Computed values

HSE run on baddeleyite (ZrO2), germanium replacing zirconium neighboring niobium replacing zirconium, charge -2, spin 1/2, about C1 symmetry, nucleus: Zr with 7 O at 2.05 to 2.28 Å, 3.42 Å from the atom with the most spin (remark: hardly checked against measurements for such a metal; the isotropic part lacks core polarization) finished: ⁹¹Zr anisotropic hyperfine coupling constant b (A∥ = a + 2b) = -0.52 MHz